Computed values

crystal	symmetry	system	theory	atomic volume [Å3/atom]
K2AgGaCl6	Fm-3m, cubic	-0.5% biaxial strain in the (111) plane	PET-OMAD-S (machine-learned potential)	24.8
YNbSe2Te2	P-6m2, hexagonal	at 2 GPa	r2SCAN+D3(BJ)	26.1